Within r²SCAN+rVV10, an adsorbed Ti monomer on TiN(111) with a full NH overlayer that continues the N sublattice (remark: it has partly or wholly broken a bond of the surface; an idealized termination) is found to have a d(ad–H), shortest, most stable site of 1.78 Å, a height h at the preferred adsorption site, above the top atom of the clean surface of 0.06 Å, a Bader charge in the most favourable adsorption site of 1.90 e and a size of the adatom's Hirshfeld spin moment at its lowest-energy binding site of 0.00 Bohr magnetons.